At the DFT (r2SCAN) level, W₂ErKO₈ in No. 15 shows a C46 of -18.8 GPa.
According to DFT (r2SCAN), Tl₂Sr in No. 194 has a C11 of 65.5 GPa, a C12 of 35.1 GPa, a C13 of 15.4 GPa, a C33 of 49.5 GPa and a C44 of 27.9 GPa.
According to DFT (r2SCAN), Au₂Ag₃ in No. 71 has a C11 of 168 GPa, a C12 of 112 GPa, a C13 of 85.7 GPa, a C22 of 147 GPa, a C23 of 111 GPa and a C33 of 175 GPa.
According to r²SCAN+rVV10, NpCs₃O₂Cl₄ in No. 15 has a C46 of 2.3 GPa.
According to r²SCAN+rVV10, MgCa₂SbAs in No. 36 has a C44 of 21.4 GPa, a C55 of 37.5 GPa and a C66 of 34.5 GPa.
At the DFT (r2SCAN) level, ZnPd₂Ba₂ in No. 71 shows a C44 of 11.0 GPa, a C55 of 9.2 GPa and a C66 of 22.1 GPa.
At the DFT (r2SCAN) level, Ru₁₉Zr₅P₁₂ in No. 189 shows a C11 of 370 GPa, a C12 of 242 GPa, a C13 of 170 GPa, a C33 of 362 GPa and a C44 of 126 GPa.
According to DFT (r2SCAN), Au₂La₃N in No. 63 has a C44 of 4.1 GPa, a C55 of 19.0 GPa and a C66 of 23.0 GPa.
According to DFT (r2SCAN), Ga₃Ni₂La₃ in No. 12 has a C44 of 32.8 GPa, a C55 of 12.7 GPa, a C66 of 46.5 GPa, a C15 of 8.5 GPa, a C25 of -0.1 GPa and a C35 of -6.5 GPa.
According to r²SCAN+rVV10, C₂₂H₂₄Cd₂N₁₀O₁₂S₂ in No. 2 has a C45 of 0.8 GPa, a C46 of -2.3 GPa and a C56 of -0.5 GPa.
According to DFT (r2SCAN), Ag3Sn in Fm-3m (remark: elastically unstable) has a C11 of 85.6 GPa, a C12 of 87.9 GPa and a C44 of 44.1 GPa.
According to r²SCAN+U, V₂TaO₆ in No. 38 has a C44 of 53.7 GPa, a C55 of 130 GPa and a C66 of 118 GPa.